DFT results

Q: What does PBEsol (partly with r2SCAN force constants) + T-matrix and Boltzmann transport give for an interstitial As atom in 3C-SiC (charge +5, no free-carrier scattering, 1e20 defects/cm³) (remark: the same calculation in r2SCAN missed its lab check on dopants that give free carriers; the defect's scattering is probably a little low; may not be converged in the phonon mesh)?
A: The lattice thermal conductivity (LTC) at T = 200 K is 217 W/mK, the lattice thermal conductivity (LTC) at T = 400 K is 120 W/mK and the lattice thermal conductivity (LTC) at T = 600 K is 88.0 W/mK.

Q: What does r2SCAN-D4//ωB97X-D3(BJ) give for the gas-phase dissociative ionization e⁻ + RhCp(NMe3) → RhCp + NMe3⁺ + 2 e⁻ (remark: not checked against measurements)?
A: The thermochemical threshold E$_{th}$(0 K) is 8.77 eV.

Q: What does r2SCAN+rVV10 give for polar orthorhombic (Pca21) ZrO2 with Ba on 3.12% of the cation sites and compensating vacancies on 1.56% of the O sites ((001) film at +2% biaxial strain, one quasi-random Zr31BaO63 cell, single domain, axis 1 the long one and 3 along the polarization as counted from fluorite) (remark: not checked against measurements)?
A: The effective thin-film piezoelectric coefficient d$_{33}$,f (substrate-clamped, along the surface normal) is -6.75 pm/V.

Q: What does r2SCAN+rVV10//rev-vdW-DF2 give for the reaction Ru(dmpd)2(g) + 14 NH3(g) → Ru(s) + 14 HCN(g) + 25 H2(g) (dmpd: 2,4-dimethylpentadienyl) (remark: this method missed its lab check, putting depositions too far uphill)?
A: The ZPE-uncorrected reaction energy (electronic energies only) is 34.57 eV, the Gibbs reaction energy at 200 °C, all gases at 1 bar each is 13.46 eV, the Gibbs reaction energy at 300 °C, all gases at 1 bar each is 10.24 eV and the Gibbs reaction energy at 400 °C, all gases at 1 bar each is 6.97 eV.